Simulation summary

| Crystal | System | Method | Remark | Result |
|---|---|---|---|---|
| amorphous Ta2O5 surface with OH at an areal density of 4.7 nm⁻² | O atom (in C4H14N2OZr; bonded to H and Zr; accepting an H bond from O, donating an H bond to O) of the adsorbed product of the step O-Zr(NMe2)3* + H2O → O-Zr(NMe2)2(OH)* + HNMe2 (earlier: Zr(NMe2)4 binds at O-H and loses NMe2 as HNMe2), adsorbate coverage of 0.79 per nm² | PBEsol ΔSCF on r2SCAN+rVV10 geometries | its lab check passed, but had no case like this; one small patch, and a learned potential made the glass; the surface is metastable, as it has a lower form; one NMe2 had taken a further hydrogen beforehand, which the equation doesn't show; the product may have lower forms | binding energy Eb of the oxygen 1s level with respect to the vacuum level of the surface without adsorbates (calibrated to one measured line) 536.04 eV; O 1s relative binding energy (substrate line set to zero) 0.70 eV |
| aqueous-phase scission of the gallium–phosphorus bond in Ga(OH)2(H2O)-PH2 (a molecular model for GaP) by H3PO4 | 2 additional explicit water molecules, 1 M etchant, pathway in which the metal first binds the incoming group | ωB97M-V/SMD//B3LYP-D4 | this method missed its lab check; includes the metal's uptake of water; the metal may hold too few waters | electronic energy of the reactant complex relative to the isolated reactants -89.2 kJ mol⁻¹; electronic energy of the Ga–O bond-forming first transition state with respect to the separated reactants -61.1 kJ mol⁻¹; electronic energy ΔE of intermediate 1 (bond unbroken, new ligand other than H₂O on the metal centre) with respect to the free reactants -108.3 kJ mol⁻¹; second-step (2 H transfers) transition-state electronic energy relative to the reactants at infinite separation -30.0 kJ mol⁻¹; electronic energy change from separated reactants to the second intermediate, in which the metal has gained a ligand other than water and the bond is still intact -83.5 kJ mol⁻¹; ΔE(TS3, Ga–P cleavage) relative to isolated reactants -85.6 kJ mol⁻¹ |
| amorphous In-Ga-Zn oxide (In:Ga:Zn = 5:1:6) | O vacancy with one H 4.0 Å away (charge 0; as H on metal; the missing O was bonded to 4 Zn; the metals nearest to the vacant site are Zn at 1.7 Å, Zn at 1.9 Å, Zn at 2.0 Å, In at 2.5 Å and Zn at 3.2 Å) | LAK on r2SCAN geometries | not checked against measurements; a learned potential made the glass; it may ionize in a larger cell; this form is never the stable one in HSE06 | square root of the second central moment of the full EPR spectrum due to In, Ga and H hyperfine interactions 17.2 mT; second-moment width √M2 of the full In, Ga and H ESR hyperfine envelope omitting the nucleus with the largest share of M2 13.6 mT; spin-density participation ratio normalised to a cell of about 160 atoms 0.077 |
| surface reaction SiCl3F_ads → SiCl3_ads + F_ads on NiSi(010) terminated by both Ni and Si atoms (axis convention b < a < c) | - | harmonic transition-state theory on RPBE//rev-vdW-DF2 | only an estimate, as no saddle converged; the reactant is unbound in this method, so this means little | log10 k_fwd (s⁻¹) at 200 °C 4.4; log10 k_fwd (s⁻¹) at 300 °C 5.7; log10 k_fwd (s⁻¹) at 400 °C 6.7 |
| reaction CH3NCH* → CH2NCH* + H* on Si-terminated IrSi(011) (axes b < a < c) precovered with 7.6 Si per nm² | simulation cell of 1.57 nm² in the surface plane | harmonic transition-state theory on rev-vdW-DF2 | this method missed its lab check on clean surfaces' barriers; the surface itself rearranges | log10 k_fwd (s⁻¹) at 200 °C 1.5; log10 k_fwd (s⁻¹) at 300 °C 3.4; log10 k_fwd (s⁻¹) at 400 °C 4.7; log10 of the reverse rate coefficient in s⁻¹ per surface site at 300 °C, for unit coverages of the reacting species 6.5 |
| sapphire (Al2O3) | Tc replacing Al, spin state with total moment 1 μB for defect charge +3 and 2 μB for defect charge +2 | DD-r2SCAN | such barriers missed their lab check, and real ones can be far lower | classical activation energy for hole capture at charge +2, from the CC diagram 0.02 eV; Marcus activation energy for hole capture by the defect in charge state +2 0.02 eV |
| the reaction CH3CH2I* → CH3CHI* + H* on Mo(110) precovered with 3.6 PF3 per nm² | 1.12 nm² cell | harmonic transition-state theory on rev-vdW-DF2 | this method missed its lab check on clean surfaces' barriers; the path may rise further; only an estimate, as no saddle converged; further bonds break past the saddle | log10 k_fwd (s⁻¹) at 200 °C -3.0; log10 k_fwd (s⁻¹) at 300 °C 0.0; log10 k_fwd (s⁻¹) at 400 °C 2.2 |
| non-crystalline Ga-Zn oxide of metal composition Ga:Zn = 2:1 | O atom (bonded to 2 Ga and 1 Zn; 2.69 Å from the defect) at interstitial H (charge -1; as H on metal; nearest metals Ga at 1.5 Å, Ga at 2.5 Å, Ga at 2.8 Å, Ga at 3.0 Å and Ga at 3.1 Å) | LAK on r2SCAN geometries | such values missed their lab check; a learned potential made the glass; usually not the lowest form at this charge | oxygen-17 quadrupolar coupling C_Q 4.53 MHz |
| m-phase HfO2(001) contacted on both sides by TaN(001) | Hf atom (bonded to 5 O at 1.98 to 2.68 Å and 1 N at 2.10 Å; 2.6 Å from the defect's centre; 2.5 Å into the monoclinic HfO2(001) from the electrode's outer plane) at an O vacancy (1.9 Å into the monoclinic HfO2(001) from the electrode's outer plane) in a stack | r2SCAN ΔSCF | atoms' shifts narrowly missed their lab check; one small model of the interface; the stack has a lower, rebuilt form; atoms move off their sites; without the defect, a final state screened by an electron from the metal, up to 1 eV under the poorly screened one; a final state screened by an electron from the metal, up to 1 eV under the poorly screened one; the frozen core made Hf's shifts 21% too large in test molecules | Hf 4f core-level shift relative to the same atom in the defect-free structure -0.47 eV |
| interstitial H atom in the vicinity of the a-La2O3/a-SiO2 interface | site in a-La2O3 at 5.3 Å from interface no. 2, bound to 1 O in the +1 state and to 3 La in the -1 state, Fermi energy at the a-La2O3 valence band edge, vs. H2 molecules | HSE06 | one site in one model; the H stays a proton, with its electrons on the stack's own atoms; not converged with the cell's size; not checked against measurements | E_form(q = 0) 0.84 eV |
| (101) surface of α-cristobalite SiO2 with a single-silanol density of 4.9 nm⁻² | N atom (in C4H12NO3Si; bonded to 2 C and Si) of the adsorbed product of the step O-SiH2(NEt2)* + O3 → O-SiH2(NEtCHMe-OOOH)* (earlier: SiH2(NEt2)2 binds at O-H and loses NEt2 as HNEt2), adsorbate coverage of 0.61 per nm² | r2SCAN ΔSCF on r2SCAN+rVV10 geometries | not checked against measurements; the product may have lower forms | ΔEB(N 1s) vs. N bonded to 2 C and Si in gas-phase SiH2(NEt2)2 0.87 eV; initial-state part of the N 1s shift (relative to N bonded to 2 C and Si in gaseous SiH2(NEt2)2) 1.40 eV; final-state (screening) part of the N 1s shift (relative to N bonded to 2 C and Si in gaseous SiH2(NEt2)2) -0.53 eV |
| AlP:Be (F-43m, [Be] = 1.5×10²¹ cm⁻³, 6.25% of the Al sublattice) | periodic neutral impurities, r2SCAN lattice of the undoped host, spin-orbit coupling neglected | HSE06 on r2SCAN geometries | this method missed its lab check | calculated hole-induced band gap change in the pristine host (jellium model, equal carrier density) 0.023 eV; hole effective mass from the plasma frequency (undoped host in jellium, same p) 0.637 m₀; unscreened plasma energy of the pristine host with as many holes and a uniform compensating background charge 1.81 eV |